Simulation summary

| Compound | Space group | System | Theory | Directional harmonic mean hole mass ⟨1/m$_{h}$*⟩⁻¹ [m_e] | Strain energy per atom [meV atom⁻¹] | Mean in-plane stress σ$_{∥}$ (positive = tensile) [GPa] |
|---|---|---|---|---|---|---|
| Ga1 N2 Sc1 | Cm | (001) in-plane biaxial strain of -2.25%, no out-of-plane cell relaxation | LDA | 0.531 | 15.70 | -9.467 |